Compound	System	Method	Remark	Transition-state energy relative to the separately adsorbed reactants [eV]
the reaction Al(C2H5)3I* + ZrI3* → Al(C2H5)2I* + Zr(C2H5)I3* on Al-terminated D023-ZrAl3(110)	-	r2SCAN+rVV10//rev-vdW-DF2	the same calculation in rev-vdW-DF2 missed its lab check; a reactant or product has no intact minimum	0.52
reaction MoCp2Cl2* + H* → MoCpCl2* + CpH* on Mo(110) precovered with 11.4 H per nm²	1.75 nm² surface supercell	rev-vdW-DF2	this method missed its lab check on clean surfaces' barriers; an adsorbed state may be short-lived; only an estimate, as no saddle converged	0.96
reaction Rh(C2H4)2(acac)* + O* → Rh(CH3C(O)CHC(CH2)O)(C2H4)2* + OH* on Rh(211) precovered with 7.9 O per nm²	1.78 nm² cell, acac: acetylacetonate	RPBE//rev-vdW-DF2	the surface itself rearranges; the layer rearranges into a higher form than its reference, and a lower one may exist; the barrier may be too high, as the path starts above the reactants' lowest state	2.91